First-principles data

CCSD(T)//PBE0-D3(BJ) predicts that the gas-phase reaction Ti(NMe2)3(OMe) → Ti(NMe2)3 + OMe (remark: not checked against measurements) has a bond dissociation enthalpy (BDE) at 298 K of 454.1 kJ/mol. ωB97X-D3(BJ) gives the transition state of the gas-phase silylation PtCl2(CO)2 + SiH4 → Pt(SiH3)Cl(CO)2 + HCl (singlet path, step 1 of 2) an absolute value of the imaginary frequency of 195 cm⁻¹, a r_Pt–H (extra reactant–reactant bond) of 1.75 angstrom, a Pt-H Mayer bond order (extra bond between the reactants) of 0.29 and a sum of Hirshfeld charges on the atoms of the first reactant of -0.03 e. HSE06 on r2SCAN+rVV10 geometries gives a free-standing (001) slab of tetragonal (P42/nmc) ZrO<sub>2</sub> with 6 cation layers (orientation given for a 3.6 × 3.6 × 5.2 Å bulk cell, each surface carrying 2 adsorbed HF per 26 Å²) (remark: not checked against measurements; it may have no barrier to the lower form; only metastable) an E<sub>surf</sub> (mean of both faces, relative to the crystal and free HF at 0 K) of -0.46 J m⁻², an energy with respect to the bulk monoclinic (P21/c) phase and isolated HF at 0 K of -28.7 meV per cation and a ΔE<sub>ads</sub> per HF vs. the bare slab (exothermic if negative) of -1.399 eV. r2SCAN gives the Σ83 (735)[11-2] symmetric tilt grain boundary in rock-salt TiC (remark: not checked against measurements) a separation work of 3.74 J m⁻².